Y2Pt2Ag (space group Immm, No. 71); HSE06; density of states within about 0.2 eV of the Fermi energy: 0.401 states/eV per atom
Hf2S3 (space group R-3m, No. 166); rVV10; density of states within about 0.2 eV of the Fermi energy: 0.294 states/eV per atom
Ti2MoC (space group C2/m); rev-vdW-DF2; density of states within about 0.2 eV of the Fermi energy: 0.699 states/eV per atom; average vF: 3.257 10⁵ m/s
PtAg (space group Pmmn); HSE06 (remark: doubtful); density of states within about 0.2 eV of the Fermi energy: 0.320 states/eV per atom; average vF: 9.578 10⁵ m/s
ordered Zr0.5Ti0.5SeTe (space group P3m1, No. 156), -0.5% uniaxial strain along [11-20]; HSE06+D3(BJ); density of states within about 0.2 eV of the Fermi energy: 0.211 states/eV per atom; elastic strain energy: 0.191 meV per atom; uniaxial stress (+ tensile, − compressive): -0.496 GPa
Hf2CrN (space group P6_3/mmc, No. 194); PBEsol (remark: not the ground state); density of states within about 0.2 eV of the Fermi energy: 0.595 states/eV per atom; spin polarization around the Fermi energy: -9.36 %; Hill-averaged shear modulus GH: 93.48 GPa; Hill Young's modulus EH: 233.9 GPa; elastic tensor component C11: 313.6 GPa; elastic tensor component C12: 109.6 GPa
ScZr2N3 (space group P-3m1, No. 164); vdW-DF3-opt2; density of states within about 0.2 eV of the Fermi energy: 0.270 states/eV per atom
LaInN (space group P4/nmm, No. 129); r²SCAN (remark: doubtful); density of states within about 0.2 eV of the Fermi energy: 0.727 states/eV per atom